Chlorine at the antimony position (ClSb) in zinc-blende GaSb [No. 216] was studied in DD-RSH-CAM, where its nearest-neighbour Cl–Ga distance, charge state +2 equals 2.49 Å, its Cl displacement from the ideal lattice site, charge state +2 equals 0.32 Å, its nearest-neighbour Cl–Ga distance, charge state 0 equals 2.48 Å, its Cl displacement from the ideal lattice site, charge state 0 equals 1.04 Å, its nearest-neighbour Cl–Ga distance, charge state -1 equals 2.44 Å and its Cl displacement from the ideal lattice site, charge state -1 equals 1.32 Å.